When the reaction Ru(C2H5)Cp(CO)2* → Ru(cyclo[CCHCHCHCH])(C2H5)(CO)2* + H* on Ru(0001) precovered with 5.0 O per nm² (slab area 1.59 × 10⁻¹⁴ cm² per cell) is calculated with harmonic transition-state theory on RPBE//rev-vdW-DF2 (remark: may be too fast, as any rise to the separated fragments isn't counted; the reactant is unbound in this method, so this means little), the log10 of the forward rate constant in s⁻¹ (200 °C) is 6.4, the log10 of the forward rate constant in s⁻¹ (300 °C) is 7.4 and the log10 of the forward rate constant in s⁻¹ (400 °C) is 8.1. When substitutional Ru on the Si site (Ru_Si) in zincblende SiGe (chemically ordered alloy, most stable configuration at every charge state) is calculated with HSE06 (remark: the same atoms are lower as another defect; not checked against measurements), the change in formation energy at a hydrostatic volume change of -1.5% (charge 0) is -8 meV, the change in formation energy at a hydrostatic volume change of +1.5% (charge 0) is 9 meV, the change in formation energy at -2% biaxial strain in the (001) plane in the most favourable orientation (charge 0) is -26 meV, the change in formation energy at +2% biaxial strain in the (001) plane in the most favourable orientation (charge 0) is 7 meV, the change in formation energy at -1% strain under uniaxial stress along [110] in the most favourable orientation (charge 0) is -5 meV and the change in formation energy at +1% strain under uniaxial stress along [110] in the most favourable orientation (charge 0) is 2 meV.